Calculated properties

## H-type lanthanum disilicate [P-1], ε_[010] = -0.75%, uniaxial
DFT (r2SCAN) results
remark: without LO-TO splitting
highest phonon wavenumber at q = 0 (without LO–TO splitting): 1033 cm-1

## tetragonal CHN [I4mm], at 1 GPa
vdW-DF-cx results
remark: without LO-TO splitting
highest phonon wavenumber at q = 0 (without LO–TO splitting): 2860 cm-1